CdMoN2 (#186); r2SCAN+rVV10; bulk modulus 209 GPa
DyCr4Al8 (#139); r2SCAN+rVV10; bulk modulus 100 GPa
beta-NaFeO2-type ZnGeN2; r2SCAN+rVV10; bulk modulus 190 GPa
Cs2RbAs2Cl9 (P-3m1); r2SCAN+rVV10; bulk modulus 18 GPa